Computed values

NdAg₂Si₂ (I4/mmm) by DFT-r2SCAN → plasma energy ħω_p 4.42 eV, r.m.s. Fermi speed 8.11 ×10⁵ m/s, ρ$_{0λ}$ product 21.1 ×10⁻¹⁶ Ω m², ħω_p,min 4.11 eV, ω$_p$,max 4.57 eV, resistivity scaling figure of merit ρλ for the best axis 20.9 ×10⁻¹⁶ Ω m²
ScY$_3$Sr$_3$S$_8$ (R$\bar{3}$m) by DFT-r2SCAN → plasma energy ħω_p 3.15 eV, r.m.s. Fermi speed 5.92 ×10⁵ m/s, ρ$_{0λ}$ product 29.7 ×10⁻¹⁶ Ω m², ħω_p,min 2.96 eV, ω$_p$,max 3.24 eV, resistivity scaling figure of merit ρλ for the best axis 28.9 ×10⁻¹⁶ Ω m²